Computed values

With LAK ΔSCF on r²SCAN geometries, we obtain for a Ga atom (with a share of the trapped electrons; neighbours O at 1.91, 1.93 and 2.02 Å; nearest metal Ga at 2.40 Å; 1.63 Å from the defect) at an O vacancy holding one H (charge -1; as H on metal; the missing O was bonded to 3 Ga; nearest metals Ga at 1.6 Å, Ga at 1.9 Å, Ga at 2.1 Å, Ga at 3.2 Å and Ga at 3.4 Å) in amorphous Ga2O3 (a-Ga2O3) (remark: not checked against measurements; a learned potential made the glass; metals trap two of the electrons; without the cell's charged background, about 0.2 eV higher per unit of positive charge) an E_B(Ga 2p) − ⟨E_B(Ga 2p, defect-free film)⟩ of -0.39 eV. With HSE06 ΔSCF on r²SCAN geometries, we obtain for a Ga atom (with a share of the trapped electrons; neighbours O at 1.85, 1.90 and 1.94 Å; nearest metal Ga at 2.41 Å; 1.57 Å from the defect) at an O vacancy (charge 0; the missing O was bonded to 2 Ga and 1 Zn; nearest metals Ga at 1.4 Å, Ga at 1.6 Å, Zn at 2.3 Å, Ga at 2.8 Å and Ga at 3.2 Å) in amorphous Ga-Zn oxide (Ga:Zn = 5:1) (remark: not checked against measurements; a learned potential made the glass) an E_B(Ga 2p) − ⟨E_B(Ga 2p, defect-free film)⟩ of -0.45 eV. Calculations on a Ga atom (bonded to 2 N at 2.18 to 2.21 Å with an angle of 94°; 2.6 Å from the defect's centre; 0.2 Å into the GaN from the interface at the Ga face (0001) of GaN) at an N vacancy with added O (charge -1; 1.4 Å into the GaN from the interface at the Ga face (0001) of GaN) in a stack of SiO2 on polar GaN surfaces with PBEsol ΔSCF on HSE06 geometries (remark: atoms' shifts narrowly missed their lab check; one small model of the interface) yield a defect-induced shift in the Ga 2p binding energy of the same atom of -1.70 eV, an initial-state part of the defect-induced Ga 2p BE shift (same atom, with vs. without the defect) of -1.67 eV and a final-state (screening) contribution to the Ga 2p binding energy shift relative to the same atom in the defect-free structure of -0.03 eV. With HSE06 ΔSCF on r²SCAN geometries, we obtain for a Ga atom (with a share of the trapped electrons; neighbours O at 1.86, 1.90 and 1.98 Å; nearest metal Ga at 2.37 Å; 1.72 Å from the defect) at an O vacancy holding one H (charge -1; as H on metal; the missing O was bonded to 3 Ga; nearest metals Ga at 1.7 Å, Ga at 1.7 Å, Ga at 1.7 Å, Ga at 3.5 Å and Ga at 3.7 Å) in amorphous mixed oxide of indium, gallium and zinc in the atomic proportions 1:4:1 (remark: not checked against measurements; a learned potential made the glass; metals trap two of the electrons, and in HSE06 such forms are almost never as stable as charge +1; without the cell's charged background, about 0.2 eV higher per unit of positive charge) an E_B(Ga 2p) − ⟨E_B(Ga 2p, defect-free film)⟩ of -0.88 eV.